Calculated properties

an O vacancy near the interface of amorphous SiO2 on amorphous InGaZnO4 (model 2), 5.4 Å into the amorphous SiO2 from interface 1, total charge 0, reaction: Si-Si + H2S → Si-SH + H-Si / r2SCAN + transition-state theory with a kT/h prefactor (remark: one path at one site in one model; an end point may not be fully relaxed; more than one step, with one saddle converged; not checked against measurements) / log10(k_rev/s⁻¹) with zero-point energy correction at 125 °C -7.1 / log10(k_rev/s⁻¹) with zero-point energy correction at 400 °C 1.3
regular Hf-O bond near the interface of HfO2 on Si(001), 1.7 Å into the amorphous HfO2 from interface 1, the upper (001) face of Si against HfO2, total charge 0, reaction: among the atoms of Hf-O + H2, a step that breaks Si-O and H-H and forms Si-H, O-Hf and O-H / RPBE + transition-state theory with a kT/h prefactor (remark: one path at one site in one model; a more direct path may be much lower; an end point may not be fully relaxed; more than one step, with one saddle converged; not checked against measurements) / log10(k_rev/s⁻¹) with zero-point energy correction at 125 °C 2.3 / log10(k_rev/s⁻¹) with zero-point energy correction at 400 °C 6.9